According to r2SCAN meta-GGA, neutral antisite Al on the Ag sublattice (site 4 of 4) in intermetallic Ag₂Al (Cm) (36 atoms per supercell) has an average outward displacement of the defect's nearest neighbors of -0.014 Å and a maximum host-atom displacement Δr_max of 0.079 Å.
At the r2SCAN+rVV10 level, a F-on-O substitution (site 3 of 4) in lead molybdenum oxide (Pb₂MoO₅) (C2/m) (substitution level 1/20) shows a computed gap between the highest occupied and lowest unoccupied levels of 1.180 eV.
According to DFT-LDA, a Pb-on-Cu substitution in wurtz-stannite Cu₂ZnSiS₄ (substitution level 1/8) (remark: doubtful) has a net spin magnetic moment per cell of 0.395 μB and a highest spin magnetic moment among all atomic sites of 0.194 μB.
At the HSE06 hybrid DFT level, FrAg₂CuTeS (Cm) shows a volume per atom of 36.7 A^3/atom.
At the r2SCAN meta-GGA level, a Pt-on-Pd substitution (next to 3 Ga, 4 Pd, 3 Sc and 1 Zr) in intermetallic ScZrPd₄Ga₂ (P6̄m2) (substitution level 1/16) shows a D(E) averaged from about 0.4 eV below to about 0.4 eV above E_F of 0.530 states/eV per atom.
At the r2SCAN+SOC level, neutral antisite Pd on the Au sublattice (next to 5 Au and 5 Zr) in intermetallic Zr₂PdAu₃ (P4mm) (24-atom cell, μ_i = μ_i(pure element)) shows a defect formation energy of -0.43 eV.
At the PBEsol+D3(BJ) level, a neutral C interstitial in SrZn (Pnma) (32-atom cell, Sr-rich) (remark: doubtful: it includes the strain energy of another functional's geometry) shows a defect formation energy of 1.63 eV.
At the GAM level, a sheet of PtOF₂ (Pca2₁) (2-layer slab) shows a computed lowest direct bandgap of 0.674 eV.